Simulation summary

HSE06 + spin-orbit coupling run on Pb2OF2 (P42/nmc), electrons finished: maximum power factor divided by relaxation time at room temperature = 3.2 ×10¹⁰ W/(m K² s), maximum power factor divided by relaxation time at 600 K = 8.9 ×10¹⁰ W/(m K² s), maximum power factor divided by relaxation time at 900 K = 15 ×10¹⁰ W/(m K² s)
HSE06 + spin-orbit coupling run on Ca₃N₂ (calcium nitride) (C2/m, #12), hole carriers finished: maximum power factor divided by relaxation time at room temperature = 6.7 ×10¹⁰ W/(m K² s), maximum power factor divided by relaxation time at 600 K = 11 ×10¹⁰ W/(m K² s), maximum power factor divided by relaxation time at 900 K = 14 ×10¹⁰ W/(m K² s)
r²SCAN + spin-orbit coupling run on Sr₃Ca₃As₄P₂ (P6̄2m, #189), hole carriers (remark: The undoped crystal's own electrons and holes change the coefficient by 10 μV/K or more up to 10¹⁹ per cm³ at 600 K and up to 10²⁰ at 900 K, and the second set's often at heavier doping and lower temperature too. Those values, of which some even have their sign reversed, hang on the gap, and on giving electrons and holes the same relaxation time. r2SCAN usually makes a gap too narrow. HSE06 gives these bands a gap of 0.65 eV) finished: maximum power factor divided by relaxation time at room temperature = 4.3 ×10¹⁰ W/(m K² s), maximum power factor divided by relaxation time at 600 K = 14 ×10¹⁰ W/(m K² s), maximum power factor divided by relaxation time at 900 K = 24 ×10¹⁰ W/(m K² s)
r²SCAN + spin-orbit coupling run on PNF₂ (Cmc2₁, #36), n-type conduction finished: peak τ-scaled power factor σS²/τ at room temperature under the constraint abs(S) ≥ 100 μV K⁻¹ = 3.3 ×10¹⁰ W/(m K² s)